crystal & space group & case & method & remark & result \\
\hline
TiIrAl & P3m1 & - & DFT-PBE & - & atomic volume 15.4 Å³/atom \\
IMgPZn & - & isolated sheet, +2% uniaxial strain in its plane, at right angles to a shortest lattice vector & PBE+D3(BJ) & doubtful & IP 3.24 eV \\
Al3AuLi2O6 & C2/m, monoclinic & - & SevenNet-l3i5 (machine-learned potential) & without LO-TO splitting & ω_max(Γ) 722 1/cm \\
TiNb3Li4 & Im-3m & -2% biaxial strain in the (111) plane & DFT-PBE & - & electronic density of states near the Fermi level (within about 0.2 eV) 0.516 states/eV per atom \\